Simulation summary

Crystal & Symmetry & System & Functional & Remark & Result & experiment \\
\hline
In4PBi3 & P-43m & - & r²SCAN & without LO-TO splitting & ω_max(Γ) 261 cm^-1 & - \\
Mg4SiGe3N8 & P1 & - & optB88-vdW & doubtful: it includes the strain energy of another functional's geometry & enthalpy of mixing ΔH_mix from the Pna21 end members MgSiN2 and MgGeN2 5.001 meV per atom & - \\
MgCu2SiS4 & Pc & - & PBEsol & - & electron band mass 0.23 mₑ & - \\
ordered Mg0.2Zn0.8S & I-4 & - & HLE17 & - & calculated direct band gap 3.539 eV & - \\
InAl2NAs2 & Cm & - & revTPSS & - & electronic density of states near the Fermi level (within about 0.2 eV) 0.069 states/eV per atom & - \\
RuHfI2Br4 & C2/m & - & LDA & doubtful: the cell and its end members may not have kept one structure & enthalpy of mixing ΔH_mix from the P-31m end members HfRuI6 and HfRuBr6 1.685 meV per atom & - \\
AgAlTe2 & I-42d & - & BLYP & doubtful & orientationally averaged electronic relative permittivity εr,∞ 8.489; directionally averaged long-wavelength refractive index 2.914 & - \\
ordered Ga0.75Al0.25Sb0.25As0.75 & Pm & - & MS-PBEl & - & enthalpy of formation -0.31 eV/atom & - \\
NbSr2O4 & I4/mmm & +1% uniaxial strain along [110] & r²SCAN+SOC & - & V/N 14.6 Å³ per atom & - \\
Ta2O5 & Pmmn & - & DSH & - & calculated Eg 4.92 eV & Ta2O5 (phase not stated): band gap 4.0 eV (approximate) \\
CuMo & Pmmn & on the lattice of TaCu & r²SCAN & - & mean nearest-neighbor separation 2.629 angstrom; ⟨d⟩ from the Mo site to its 12 NNs 2.793 angstrom & - \\
PdMoV2 & P4/nmm & on the lattice of V2MoAu & HSE06 & - & calculated Eg 0.00 eV & - \\
Mg2SrAsSb & P3m1 & - & PBEsol+D3 & - & V/N 26.4 Å³ per atom & - \\
Si2CGe & Pmm2 & -2.25% uniaxial strain along [010], other dimensions held & vdW-DF & - & calculated Eg 0.00 eV & - \\
Mg4Cu4As3P & I4mm & - & HSE06 & - & enthalpy of formation -0.48 eV/atom & - \\
ordered Hg0.125Cd0.125Zn0.75Se & P-42m & - & r²SCAN & - & enthalpy of formation -0.75 eV/atom & - \\
ordered InP0.4As0.2Sb0.4 & R3m & - & r²SCAN & - & enthalpy of formation -0.28 eV/atom & - \\
Pt3Nb & Pm-3m & - & PET-OMAD-S (machine-learned potential) & - & modulus of rigidity (Hill average) 76.47 GPa; VRH Young's modulus 207.9 GPa; elastic tensor component C11 321.6 GPa; elastic tensor component C12 209.4 GPa; elastic tensor component C44 94.06 GPa; Poisson's ratio from the Hill-averaged bulk and shear moduli 0.360 & - \\
RbMgN3O6 & R3 & - & r²SCAN & - & lattice parameter a 7.375 angstrom; lattice parameter c 8.815 angstrom; ρ 2.973 g cm⁻³; mean nearest-neighbor separation 1.488 angstrom & - \\
Al4Ga2PNAs4 & Cm & +4.5% shear strain between [001] and [010] & r²SCAN & without LO-TO splitting & ω_max(Γ) 618 cm^-1 & - \\
Li3PSe4 & I-42m & - & PBE0 & - & calculated Eg 3.75 eV & - \\
ordered Cd0.25Hg0.75S0.25Se0.75 & Pm & - & PBEsol & - & transverse elastic wave velocity in the polycrystal 1.393 km s⁻¹; Debye temperature ΘD from the average sound velocity 154.6 K & - \\
SrMgPCl & P3m1 & - & r²SCAN & - & V/N 26.7 Å³ per atom & - \\
Pb4CGe3 & P-4m2 & -3% biaxial strain in the (001) plane & r²SCAN & - & V/N 27.6 Å³ per atom & - \\